[r²SCAN] Ga2IrRu [P4/mmm, #123], 193Ir Mössbauer parameters: iridium isomer shift referenced to metallic iridium = -1.17 mm/s